{"formula": "ScCoP", "sg": "Pnma", "case": "neutral Sc vacancy, 24-atom cell, from the pure elements", "xc": "LDA", "remark": "doubtful: it includes the strain energy of another functional's geometry", "formation energy [eV]": 3.99}
{"formula": "Ir2InO6", "sg": "P-31m", "case": "(11-20) surface, 7.7 Å film", "xc": "PBEsol", "remark": "doubtful: the cells may differ in a second way, such as a distortion that only some of them made, so their differences needn't come from the stated change", "density of states within about 0.2 eV of the Fermi level [states/eV per atom]": 0.557, "largest spin moment on one atom [μB]": 0.000}
{"formula": "NiFeB", "sg": "Pnma", "case": "point defect O_{B}, substituted fraction x = 1/8", "xc": "r²SCAN", "lattice constant a [Å]": 5.653, "lattice constant b [Å]": 3.085, "lattice constant c [Å]": 6.321, "mean distance from the doped site to its 9 nearest neighbours [Å]": 2.299, "change in volume per atom [%]": 1.704}
{"formula": "InNi2Mg(10-10)", "sg": "P63/mmc", "case": "7.4 Å thick", "xc": "r²SCAN", "mean distance to the nearest neighbour [Å]": 2.445, "distance between the film's outermost nuclei [Å]": 6.087, "shortest distance between two atoms [Å]": 2.324}
{"formula": "Zn3Zr12Hf", "sg": "P4/mmm", "case": "neutral point defect Va_{Zr} (site 2 of 5), cell size N_atoms = 32", "xc": "r2SCAN+rVV10", "density of states within about 0.4 eV of the Fermi level [states/eV per atom]": 0.978}
{"formula": "Al9Cu2Ni2Pt2", "sg": "P-3m1", "case": "point defect Zn_{Al} (next to 6 Ni), substituted fraction x = 1/27", "xc": "PBEsol", "substitution energy [eV]": 0.77}
{"formula": "InPt5", "sg": "C2/m", "case": "neutral point defect Va_{In}, indium-rich, 36 atoms/cell", "xc": "MACE-MPA-0 (machine-learned potential)", "formation energy [eV]": 2.50}
{"formula": "Sn2HfS6", "sg": "P-31m", "case": "atomically thin sheet, thickness of 2 layers", "xc": "HSE06+D3", "cleavage energy [J/m²]": 0.22}
{"formula": "SbAlTe3(100)", "sg": "P-1", "case": "8.1 Å thick", "xc": "LDA", "remark": "doubtful: it includes the strain energy of another functional's geometry", "surface energy [J/m²]": 0.24}
{"formula": "bcc Mo", "case": "point defect Sr_{Mo}, x_Sr = 1.85%", "xc": "HISS", "density of states within about 0.4 eV of the Fermi level [states/eV per atom]": 0.433}
{"formula": "ZrCuI6", "sg": "C2", "case": "neutral point defect Va_{I} (next to 1 Zr), cell size N_atoms = 32", "xc": "BEEF-vdW", "net spin moment of the cell [μB]": 2.995, "largest spin moment on one atom [μB]": 0.287}
{"formula": "Ti2Co7", "sg": "Fmmm", "xc": "PBEsol", "net magnetic moment [μB per atom]": 0.82}